At the PET-OMat-S (machine-learned potential) level, AlAgLi2 (space group F-43m) shows a lowest optical-branch frequency at the BZ center (negative for an imaginary mode) of 167.9 cm-1. According to MACE-MPA-0+D3(BJ) (machine-learned potential), marcasite-type RuP2 (space group Pnnm) (+2% uniaxial strain parallel to [100]) has a lowest optical-branch frequency at the BZ center (negative for an imaginary mode) of 147.7 cm-1. According to DFT-LDA, MgSiN2 (space group R3m) has a lowest optical-branch frequency at the BZ center (negative for an imaginary mode) of 194.7 cm-1. At the PBE+D3 level, Si3C5 (space group P-43m) (-0.75% biaxial strain parallel to (001)) shows a lowest optical-branch frequency at the BZ center (negative for an imaginary mode) of 387.0 cm-1. According to MACE-MPA-0 (machine-learned potential), Pb3Ti2SnO9 (space group P4/mmm) has a lowest optical-branch frequency at the BZ center (negative for an imaginary mode) of -180.5 cm-1. At the DFT (PBE) level, AlGaO3 (space group R3c) shows a lowest optical-branch frequency at the BZ center (negative for an imaginary mode) of 179.7 cm-1. According to DFT-LDA, CuAlO2 (space group P4mm) has a lowest optical-branch frequency at the BZ center (negative for an imaginary mode) of -341.1 cm-1. According to r2SCAN meta-GGA, Mg2GeSiN4 (space group Pc) has a lowest optical-branch frequency at the BZ center (negative for an imaginary mode) of 176.5 cm-1, an average high-frequency dielectric constant of 4.343 and a mean long-wavelength refractive index of 2.084. At the DFT (PBEsol) level, V2MgO6 (space group C2/m) shows a lowest optical-branch frequency at the BZ center (negative for an imaginary mode) of 93.49 cm-1, an average high-frequency dielectric constant of 4.119 and a mean long-wavelength refractive index of 2.030. According to DFT (PBEsol), CuAu-ordered GaAlN2 (space group P-4m2) (-1% biaxial strain parallel to (001)) has a lowest optical-branch frequency at the BZ center (negative for an imaginary mode) of 248.6 cm-1. At the SevenNet-0 (machine-learned potential) level, LaCa2GeP (space group P4mm) (remark: doubtful: it relaxed to a cell whose proportions differ from the given one's by over 8%) shows a lowest optical-branch frequency at the BZ center (negative for an imaginary mode) of 32.22 cm-1. At the DFT (PBEsol) level, GaIn2Sb3 (space group Imm2) (+2.4% uniaxial strain parallel to [100]) shows a lowest optical-branch frequency at the BZ center (negative for an imaginary mode) of 39.97 cm-1. According to DFT (PBEsol), InScY2N4 (space group R-3m) has a lowest optical-branch frequency at the BZ center (negative for an imaginary mode) of 92.12 cm-1. At the DFT (PBE) level, HfTiC2 (space group P4/mmm) shows a lowest optical-branch frequency at the BZ center (negative for an imaginary mode) of 217.7 cm-1. According to PW91, AlYN2 (space group R-3m) has a lowest optical-branch frequency at the BZ center (negative for an imaginary mode) of 164.2 cm-1. At the PBE+D3 level, BaS2 (space group I4/mmm) shows a lowest optical-branch frequency at the BZ center (negative for an imaginary mode) of 60.07 cm-1. At the PET-OMat-S (machine-learned potential) level, Ru6W (space group I4/mmm) shows a lowest optical-branch frequency at the BZ center (negative for an imaginary mode) of 81.33 cm-1. According to PET-OMat-S+D3(BJ) (machine-learned potential), HfFe2BaO6 (space group R3) has a lowest optical-branch frequency at the BZ center (negative for an imaginary mode) of 117.0 cm-1. According to DFT (PBEsol), Al2GaInO6 (space group R3) (under 5 GPa) has a lowest optical-branch frequency at the BZ center (negative for an imaginary mode) of 162.8 cm-1, an average high-frequency dielectric constant of 3.900, a mean long-wavelength refractive index of 1.975 and an optical birefringence (extraordinary minus ordinary) of -0.010. According to DFT (PBE), L10 FeNi (+0.75% uniaxial strain parallel to [001]) has a lowest optical-branch frequency at the BZ center (negative for an imaginary mode) of 198.1 cm-1. At the MACE-MPA-0 (machine-learned potential) level, CdHgSTe (space group R3m) shows a lowest optical-branch frequency at the BZ center (negative for an imaginary mode) of 22.95 cm-1. According to DFT (PBE), HfZrN2 (space group P4/mmm) has a lowest optical-branch frequency at the BZ center (negative for an imaginary mode) of 171.4 cm-1. According to DFT (PBE), wurtzite InAs (space group P6_3mc) (+2% [1-100] uniaxial strain, lateral dimensions fixed) has a lowest optical-branch frequency at the BZ center (negative for an imaginary mode) of 40.09 cm-1. At the EAM (force field) level, Ni3Au (space group R-3m) shows a lowest optical-branch frequency at the BZ center (negative for an imaginary mode) of 55.11 cm-1.